Simulation summary

formula & symmetry & method & volume [Å3/atom] \\
\hline
tetragonal BTiN$_{2}$Cl & I$\bar{4}$m2, No. 119 & DFT-PBEsol & 12 \\